Computed values

Crystal & Symmetry & Functional & ΔE(VB1–VB2) [eV] \\
\hline
B₂BrCl₅ & Pm, no. 6 & r²SCAN+rVV10 & 0.36 \\
C₂₄H₂₆Br₂Si₂ & P1̄, no. 2 & r²SCAN+rVV10 & 0.81 \\
NaFr₂SbCl₆ & Fm3̄m, no. 225 & r²SCAN+rVV10 & 1.20 \\
AuSeBr & Pnma, no. 62 & r²SCAN+rVV10 & 0.30 \\
Pb₂Te₃ & C2/c, no. 15 & r²SCAN+rVV10 & 0.00 \\
ErPrK₂S₄ & P2/m, no. 10 & r²SCAN+rVV10 & 0.00 \\
lanthanum yttrium sulfide & Pnma, no. 62 & r²SCAN & 0.00 \\
thulium(III) sulfide & Pnma, no. 62 & r²SCAN & 0.22 \\